- Ge2NiPd [P2_1/m, No. 11]: PET-OMat-S (machine-learned potential) formation energy per atom -0.28 eV atom⁻¹
- C2O4Si [C2/c, No. 15]: r²SCAN+rVV10 formation energy per atom -1.17 eV atom⁻¹
- PbCdSe2 [P4/mmm]: HSE06 (remark: doubtful: it includes the strain energy of another functional's geometry) formation energy per atom -0.55 eV atom⁻¹
- Hg3S2Se [P-4m2]: r2SCAN (remark: doubtful: two programs disagree under PBEsol) formation energy per atom -0.21 eV atom⁻¹
- Ru3Ta [Pmm2, No. 25]: r2SCAN formation energy per atom -0.12 eV atom⁻¹
- As2Co2Lu [I4/mmm, No. 139]: SevenNet-l3i5 (machine-learned potential) formation energy per atom -0.69 eV atom⁻¹
- Cs2SrTe2 [Ibam, No. 72]: AM05 (remark: doubtful: it includes the strain energy of another functional's geometry) formation energy per atom -1.39 eV atom⁻¹
- Li3BrI2 [Imm2]: MS-PBEl formation energy per atom -1.42 eV atom⁻¹
- InGeBi [Pnma]: r2SCAN formation energy per atom 0.27 eV atom⁻¹
- Mg2MnN3 [P-1]: WC (remark: doubtful: it includes the strain energy of another functional's geometry) formation energy per atom -0.77 eV atom⁻¹
- MoNi3 [Pm-3n, No. 223]: PET-OMat-S (machine-learned potential) formation energy per atom -0.01 eV atom⁻¹
- Co2GeSbZr2 [I-42d, No. 122]: SOGGA11 (remark: doubtful: it includes the strain energy of another functional's geometry) formation energy per atom -0.80 eV atom⁻¹